DFT results

DFT-PBEsol run on copper (Cu) in Fm-3m, atomic bromine adsorbed on the (100) surface, unreconstructed, with the step along [011], on the vicinal (9 -1 1) surface with terraces 11.4 Å wide, one Br per 7.6 Å of step, with Br at the step, bonded to 2 Cu of the terrace, 2 Cu of the step's foot and 1 Cu of the step's edge (remark: not checked against measurements; on a coarse k-mesh; may be a saddle) finished: energy above the most favorable binding site at the step = 0.22 eV
DFT-PBEsol run on Ir in Fm-3m, adsorbed atomic H on the (111) surface, unreconstructed, with the B step (close-packed, with a triangular microfacet), on the vicinal (332) surface with terraces 12.5 Å wide, one H per 8.1 Å of step, with H at the step, in an hcp hollow, bonded to 1 Ir of the step's edge and 2 Ir of the terrace (remark: not checked against measurements; on a coarse k-mesh; may be a saddle) finished: energy above the most favorable binding site at the step = 0.24 eV